Calculated properties

Task: estimate the GGA-PBEsol result for the phosphorus interstitial in rhombohedral AlLaO3 [No. 167] (in the lowest form on its migration path) (remark: rough, as the host's stress is far from linear; depends on the cell's size; a rival form or path lies close; not checked against measurements).
Answer: relaxation volume at charge -1, Fermi level at the top of the valence band 29.0 Å^3 and relaxation volume in charge state -1 with the Fermi level at the conduction band minimum 30.2 Å^3

Task: estimate the HSE result for a gallium atom occupying an aluminum lattice site complexed with an oxygen vacancy in theta-Al2O3 (in its lowest form at each charge) (remark: not checked against measurements).
Answer: relaxation volume at charge -2, Fermi level at the top of the valence band 9.7 Å^3, relaxation volume in charge state -2 with the Fermi level at the conduction band minimum -4.9 Å^3, biaxial strain coefficient of the formation energy ((001) plane, tensile strain positive) in charge state -2, Fermi energy at the valence-band maximum -140 meV/% and linear coefficient of E_f(ε) for uniaxial stress in the [100] direction, ε > 0 in tension, charge state -2, ε_F at the VBM -40 meV/%

Q: What does HSE give for an indium atom occupying a hafnium lattice site complexed with the hydrogen interstitial in monoclinic HfO2 [No. 14] (in its lowest form at each charge) (remark: the pair may not be bound; not checked against measurements)?
A: The relaxation volume at charge -2, Fermi level at the top of the valence band is 7.6 Å^3, the relaxation volume in charge state -2 with the Fermi level at the conduction band minimum is 7.5 Å^3, the biaxial strain coefficient of the formation energy ((001) plane, tensile strain positive) in charge state -2, Fermi energy at the valence-band maximum is -180 meV/% and the linear coefficient of E_f(ε) for uniaxial stress in the [100] direction, ε > 0 in tension, charge state -2, ε_F at the VBM is -152 meV/%.

Task: estimate the r²SCAN result for a boron atom occupying an aluminum lattice site complexed with a beryllium atom occupying an aluminum lattice site in 2H-AlN (in its lowest form at each charge) (remark: not checked against measurements).
Answer: Ω_rel at q = 0 -11.3 Å^3, strain derivative of the formation energy in charge state 0 under tensile biaxial strain in the (001) plane 203 meV/%, dE_f/dε for uniaxial stress ∥ [100] (ε > 0 in tension, q = 0, min. over orientations) 38 meV/% and strain derivative of the defect formation energy for uniaxial stress along [100] (tensile strain positive), charge state 0, maximum over defect orientations 104 meV/%

Q: What does DD-r2SCAN give for a germanium atom occupying an yttrium lattice site complexed with a germanium atom occupying an yttrium lattice site in cubic O3Y2 (in its lowest form at each charge) (remark: not checked against measurements)?
A: The Ω_rel at q = 0 is -6.2 Å^3, the lower bound over defect orientations of the formation energy change per unit tensile biaxial strain in the (001) plane, defect charge 0 is 28 meV/%, the maximum dE_f/dε over defect orientations for biaxial tensile strain in the (001) plane, charge state 0 is 81 meV/%, the dE_f/dε for uniaxial stress ∥ [110] (ε > 0 in tension, q = 0, min. over orientations) is -4 meV/% and the strain derivative of the defect formation energy for uniaxial stress along [110] (tensile strain positive), charge state 0, maximum over defect orientations is 63 meV/%.

Q: What does r²SCAN give for H bound to the Si vacancy in C2SiTi3 [No. 194] (H next to 3 Ti) (remark: rough, from a coarse k-mesh)?
A: The relaxation volume is 0.6 Å^3.

Task: estimate the HSE result for a copper atom occupying a gallium lattice site complexed with a silicon atom occupying an arsenic lattice site in cubic AsGa (in its lowest form at each charge) (remark: the pair may not be bound; an unsure charge correction).
Answer: relaxation volume at charge -3, Fermi level at the top of the valence band -1.2 Å^3 and relaxation volume in charge state -3 with the Fermi level at the conduction band minimum -57.4 Å^3

Task: estimate the r²SCAN result for a magnesium atom occupying a scandium lattice site complexed with a scandium vacancy in cubic O3Sc2 [No. 206] (in the lowest form on its migration path) (remark: the pair may not be bound; a rival form or path lies close; an unsure charge correction; not checked against measurements).
Answer: relaxation volume at charge -4, Fermi level at the top of the valence band 11.1 Å^3 and relaxation volume in charge state -4 with the Fermi level at the conduction band minimum 5.8 Å^3

Q: What does r²SCAN give for a silver atom occupying a zinc lattice site complexed with an oxygen vacancy in B4 OZn (in its lowest form at each charge) (remark: not checked against measurements)?
A: The relaxation volume at charge +1, Fermi level at the top of the valence band is 9.1 Å^3, the relaxation volume in charge state +1 with the Fermi level at the conduction band minimum is 10.7 Å^3, the biaxial strain coefficient of the formation energy ((001) plane, tensile strain positive) in charge state +1, Fermi energy at the valence-band maximum is -89 meV/%, the lowest slope of formation energy vs. tensile strain among defect orientations, uniaxial stress along [100], charge +1, Fermi level at the valence band maximum is -37 meV/% and the formation energy change per unit tensile strain under [100] uniaxial stress, highest value over orientations, q = +1, E_F at the valence band maximum is -16 meV/%.

Task: estimate the HSE result for a boron atom occupying a silicon lattice site complexed with a nitrogen atom occupying an oxygen lattice site in α-quartz O2Si [No. 154] (in its lowest form at each charge) (remark: the spin is unsure; not checked against measurements).
Answer: Ω_rel at q = 0 -8.2 Å^3

Q: What does DD-r2SCAN give for a germanium atom occupying a zirconium lattice site complexed with a silicon atom occupying a zirconium lattice site in monoclinic O2Zr [No. 14] (in its lowest form at each charge) (remark: not checked against measurements)?
A: The relaxation volume at charge +1, Fermi level at the top of the valence band is -2.5 Å^3 and the relaxation volume in charge state +1 with the Fermi level at the conduction band minimum is -2.2 Å^3.

Q: What does r²SCAN give for a vanadium atom occupying a gallium lattice site in cubic GaP (in its lowest form at each charge) (remark: not checked against measurements)?
A: The Ω_rel at q = 0 is 1.9 Å^3, the strain derivative of the formation energy in charge state 0 under tensile biaxial strain in the (001) plane is -12 meV/% and the ∂E_form/∂ε for [110] uniaxial loading with free lateral relaxation, tensile strain positive, charge 0 is -6 meV/%.